Calculated properties

crystal  space group  method  result
Zr3Zn4Al5  Pmmm  r²SCAN  crystallographic density Dx 5.57 g/cm3; formation energy ΔEcp relative to the most competing phases 6 meV/atom; cohesive energy Ec 3.90 eV atom⁻¹; D(EF) 0.26 per eV per atom
cubic Rb2Pt  Pn-3m  r²SCAN+rVV10  crystallographic density Dx 3.50 g/cm3; formation energy ΔEcp relative to the most competing phases 506 meV/atom; cohesive energy Ec 2.20 eV atom⁻¹